1. LiInSiSe$_4$ (I-4, no. 82): r2SCAN+rVV10 incompressibility 32 GPa
2. SrB$_2$S$_4$ (P2$_1$/c, no. 14): r2SCAN+rVV10 incompressibility 54 GPa